DFT results

Formula  Space group  Method  Remark  Result
monoclinic Ba$_4$Ge$_2$Se$_4$TeS$_3$  Pm, no. 6  GGA-PBEsol  doubtful  hole mass (harmonic mean over directions) 0.384 m_e
monoclinic Sc$_2$In$_2$AlGa$_3$N$_8$  C2/m, no. 12  GGA-PBEsol  -  hole mass (harmonic mean over directions) 0.578 m_e; energy of mixing from ScInAl2N4 and ScInGa2N4 in the Imma structure 1.956 meV/atom